Computed values

Formula; Space group; System; Functional; Remark; Result
(100) Rh₃Ga surface; I4/mmm; 3.8 Å slab; r2SCAN; -; surface energy 2.22 J/m2
Ta₆CoSn₂; P31m; lead incorporated on the tin sublattice (Pb_Sn), substituted fraction x = 1/6; r2SCAN; -; density of states within about 0.4 eV of the Fermi level 0.586 states/eV per atom
GeO2; Pnma; (100) surface, 9.7 Å film; PBEsol+D3; -; ionization energy 6.86 eV
(010) Y₄CuIn surface; P2₁/m; 7.0 Å slab; r2SCAN+SOC; -; density of states within about 0.2 eV of the Fermi level 1.113 states/eV per atom
BaIrZnIn; R3m; neutral Ba interstitial, 32-atom cell; vdW-DF3-opt2; -; density of states within about 0.4 eV of the Fermi level 0.600 states/eV per atom
Mg₅GaSn; P4/mmm; -; r2SCAN+SOC; doubtful; density of states within about 0.4 eV of the Fermi level 0.245 states/eV per atom
Sr9YAg4Zn2; Cm; middle pair; PBEsol; -; density of states within about 0.4 eV of the Fermi level 0.883 states/eV per atom
La₂Pd₄AuSb₃; C222; lithium incorporated on the palladium sublattice (Li_Pd) (site 2 of 3), substituted fraction x = 1/12; PBEsol; -; substitution energy -0.07 eV